Calculated properties

reaction TiCl4(g) + 1/2 H2(g) + NH3(g) → TiN(s) + 4 HCl(g) by optB88-vdW//rev-vdW-DF2 (remark: this method missed its lab check, putting depositions too far uphill) => E$_{elec}$(products) − E$_{elec}$(reactants) 1.97 eV, thermodynamic driving force as ΔG of reaction at 200 °C, each gas at 1 bar 0.87 eV, thermodynamic driving force as ΔG of reaction at 300 °C, each gas at 1 bar 0.70 eV, thermodynamic driving force as ΔG of reaction at 400 °C, each gas at 1 bar 0.52 eV
isolated slab with 6 metal-atom layers built from bulk ferroelectric Pca21 HfO$_2$ in the (111) orientation, c as the polar axis, (1×2) cell, adsorbates: 2 OH⁻ (positive face) and 2 H⁺ (negative face), defects per 90 Å² cell: 2 Y_Hf and 1 V_O, dopant site: outermost cation layer at the positive polar face by one-shot HSE06 on r2SCAN+rVV10 orbitals and geometries (remark: not checked against measurements; sensitive to the arrangement of H; the k-mesh can miss a band edge) => ionization energy (IE) of the surface toward which the polarization points 7.41 eV, ionization potential of the negatively polarized surface 7.05 eV, EA of the positively polarized surface 1.43 eV, P− surface electron affinity 1.07 eV, theoretical bandgap (counting any surface states) 5.98 eV
CH$_3$* + SiBr* formation from SiBrCH$_3$* on the (210) plane of HfSi with a terminating Si layer (unit cell edges b < c < a) by harmonic transition-state theory on RPBE//rev-vdW-DF2 => log₁₀ of the forward rate constant k$_f$ (s⁻¹) at 200 °C -0.8, log₁₀ of the forward rate constant k$_f$ (s⁻¹) at 300 °C 1.5, log₁₀ of the forward rate constant k$_f$ (s⁻¹) at 400 °C 3.2, log10(k$_{rev}$/s⁻¹) at 300 °C, per site at unit coverages 10.9
single Fe adatom on a WS$_2$ monolayer by DFT-PBEsol (remark: the same calculation in r2SCAN+rVV10 missed its lab check on metal adatoms) => adsorption energy relative to the free atom (negative = bound) -2.569 eV
Pd in place of one W atom 4.4 Å below the W(110) surface by rev-vdW-DF2 (remark: this method missed its lab check on pure metals) => ΔE$_{sub}$ (Pd from Pd(s), W to W(s)) 1.20 eV
reaction Cu(P(CH3)3)(acac)* → Cu(P(CH3)3)* + acac* on Al-terminated θ-CuAl2(001) precovered with 8.2 O per nm², 1.83 nm² cell, acac: acetylacetonate by rev-vdW-DF2 (remark: the layer has a lower arrangement that the search missed; the saddle has no imaginary mode on a rigid slab; the surface itself rearranges; counts from the reactant's rearranged layer; the search may have missed a lower arrangement of the layer; the saddle is mainly another motion than the bond's breaking) => d$_{TS}$(Cu-O), breaking bond 2.19 Å, net QTAIM charge on the adsorbate in the transition state -2.00 e, ΔE$_{ZPE}$‡ for the forward reaction -0.01 eV
an extra Ga atom in silicon-rich hydrogenated amorphous silicon nitride (SiN:H) with 13% H, mean over cells' lowest sites by DFT (r2SCAN) (remark: not checked against measurements; the glass is a bond-switching model; charge or spin leaves the guest in some cells; a charge between them is left out, as it didn't stay on the guest; inside a band) => ε(3+/+) − E$_v$ -0.57 eV
Si–Si bond scission by NH$_2$O⁻ in water for the silicon model cluster SiH(OH)$_2$–SiH$_3$, extra explicit waters: 3, etchant: 1 M, mechanism: associative by r2SCAN-D4/SMD//B3LYP-D4 (remark: this method missed its lab check) => G(reactant complex) − G(separated reactants) at 25 °C -31.9 kJ mol⁻¹, G(TS1) − G(separated reactants) for Si–O formation at 25 °C 1.8 kJ mol⁻¹, Gibbs free energy of the first intermediate (adduct) relative to the separated reactants at 25 °C -6.4 kJ mol⁻¹, ΔG(separated reactants → TS2) for Si–Si bond cleavage at 25 °C 9.9 kJ mol⁻¹, Gibbs free energy of the second intermediate (bond cleaved, new group on the central atom) relative to the separated reactants at 25 °C -17.6 kJ mol⁻¹, ΔG(TS3, H transfer) vs. separated reactants at 25 °C -24.3 kJ mol⁻¹
amorphous Ga2O3, O atom (bonded to 3 Ga; 2.78 Å from the defect) at an O vacancy (charge +2; the missing O was bonded to 3 Ga; nearest metals Ga at 1.6 Å, Ga at 2.5 Å, Ga at 2.7 Å, Ga at 3.2 Å and Ga at 3.3 Å) by DFT (r2SCAN) (remark: not checked against measurements; a learned potential made the glass; without the cell's charged background, about 0.2 eV higher per unit of positive charge; with the core hole its sign may differ) => initial-state O 1s core-level binding energy shift relative to the O average in the defect-free film 0.48 eV, O 1s BE shift (initial state only, same atom, defective minus pristine) -0.13 eV
extra gallium atom in compacted amorphous SiO$_2$, q = +1 e, averaged over the simulation cells by r2SCAN+rVV10 on r2SCAN geometries (remark: not checked against measurements; the glass is a bond-switching model) => barrier to diffuse 10 Å from its lowest-energy site 1.61 eV
gallium zinc oxide (amorphous, 5 Ga per 1 Zn), O atom (neighbours Ga at 1.82 Å (which has 4 O), Ga at 1.86 Å (3 O), Zn at 1.95 Å (3 O); 2.93 Å from the defect) at an O vacancy (charge 0; the missing O was bonded to 3 Ga; nearest metals Ga at 1.4 Å, Ga at 1.6 Å, Ga at 2.6 Å, Ga at 3.3 Å and Ga at 3.3 Å), 1 eV line broadening, absolute energy scale set by the measured peak of ZnO by r2SCAN with a full core hole (remark: such values missed their lab check; a learned potential made the glass; includes a lasting rearrangement of the glass) => O K-edge absorption onset at a cross section of 0.25 Mb 532.71 eV, E$_{centroid}$ (O K-edge XAS, 528–548 eV) 538.81 eV, O K-edge XAS peak position (1st of 3 peaks) 534.4 eV, O K-edge NEXAFS peak energy (2nd peak out of 3) 537.1 eV, energy of the 3rd of 3 absorption maxima at the oxygen K edge 541.6 eV
alpha-GeSe (#62), barium dopant on a germanium site by hybrid DFT (HSE06) => stable dopant charge state q (the only one) 0.00 e